crystal & system & method & remark & ΔE$_{rxn}$ per atom removed (overall reaction) [eV] \\
\hline
fluorinated monoclinic HfO2(-111), with 18.3 F per nm² & reaction Hf* + 4 F* + TMEDA(g) → Hf vacancy + HfF4(TMEDA)(g) (TMEDA = tetramethylethylenediamine) at a top Hf atom (originally bonded to 6 F; already out on the surface, 6.3 Å from its lattice site), in a rebuilt form of the surface, 1.31 nm² cell & HSE06-D3(BJ)//r2SCAN+rVV10 & not checked against measurements; the surface has many rebuilt forms, and lower ones may exist; the surface is metastable, as it has a lower form & 0.54 \\